Computed values

[r²SCAN+rVV10 (on a learned potential's structures, which DFT didn't relax again where its forces were small, with any size correction from that potential's own relaxations)] yellow InCl, ion: Cl, by: vacancy, directions: 3: migration barrier for Cl by vacancies in all three directions = 0.44 eV